First-principles data

Crystal; Symmetry; Case; Theory; μ_Co in the PAW sphere at defect charge state q = -1 [Bohr magnetons]; μ_Co in the PAW sphere at defect charge state q = -2 [Bohr magnetons]
ordered Ga₀.₇₅Al₀.₂₅P; P-43m; cobalt incorporated on the aluminum sublattice, ordered phase of the alloy; DFT (r2SCAN); 2.15; 1.69